Simulation summary

Ag$_{3}$PO$_{4}$ in P$\bar{3}$m1, -0.5% strain applied along the [11$\bar{2}$0] axis | PBEsol (remark: doubtful: the gap is so narrow that the bands may be crossed or inverted) | calculated band gap: 0.08 eV